| crystal | method | remark | result |
|---|---|---|---|
| isolated O atom on unsupported graphene containing an SW(55-77) defect | transition-state theory on r2SCAN+rVV10 | not checked against measurements; bonds of the sheet break open; only between two bound sites, not for getting free; rough, by a factor of ten or more; no tunnelling | common logarithm of the rate per second of passage over the barrier through the sheet, from where it lands, at 25 °C -25.3; log10 of the attempt frequency in s⁻¹ for penetrating the sheet from the landing site, 25 °C 12.7; common logarithm of the rate per second of passage over the barrier through the sheet, from where it lands, at 400 °C -4.0; log10 of the attempt frequency in s⁻¹ for penetrating the sheet from the landing site, 400 °C 12.9 |
| one Ne atom on free-standing monolayer 1H-MoS2 with two neighbouring S vacancies in the upper face | transition-state theory on r2SCAN+rVV10 | not checked against measurements; bonds of the sheet break open; new bonds form within the sheet; rough, by a factor of ten or more; no tunnelling | log₁₀ of the per-pore translocation rate in s⁻¹ from gas at 25 °C and 1 bar -118.0; log10 of the pre-exponential term of the membrane-crossing rate in s⁻¹ per pore, from feed gas at 1 bar and 25 °C 5.7; log₁₀ of the per-pore translocation rate in s⁻¹ from gas at 400 °C and 1 bar -48.8; log10 of the pre-exponential term of the membrane-crossing rate in s⁻¹ per pore, from feed gas at 1 bar and 400 °C 6.0 |
| one Si atom on free-standing single-layer 1H-MoS2 with an opposite-face S divacancy of minimal separation | transition-state theory on r2SCAN+rVV10 | not checked against measurements; bonds of the sheet break open; only between two bound sites, not for getting free; assumes that the spin changes freely; rough, by a factor of ten or more; no tunnelling | common logarithm of the rate per second of passage over the barrier through the sheet, from where it lands, at 25 °C -29.0; log10 of the attempt frequency in s⁻¹ for penetrating the sheet from the landing site, 25 °C 12.9; common logarithm of the rate per second of passage over the barrier through the sheet, from where it lands, at 400 °C -5.7; log10 of the attempt frequency in s⁻¹ for penetrating the sheet from the landing site, 400 °C 12.9 |
| one Br atom on unsupported monolayer graphene containing a six-atom ring vacancy with substitutional N at its 6 edge sites | transition-state theory on RPBE-D3(0) on r2SCAN+rVV10 geometries | not checked against measurements; rough, by a factor of ten or more; no tunnelling | common logarithm of the rate per second of passage over the barrier through the sheet, from where it lands, at 25 °C 2.2; common logarithm of the rate per second of passage over the barrier through the sheet, from where it lands, at 400 °C 7.7 |